Computed values

formula, symmetry, method, density of states within about 0.2 eV of the Fermi level [states/eV per atom], mean Fermi velocity [10⁵ m/s], spin polarisation near the Fermi level [%], largest spin moment on one atom [μB]
RuCoCuAl, P4mm, rMS-RPBEl, 0.902, 2.894, -44.33, 1.239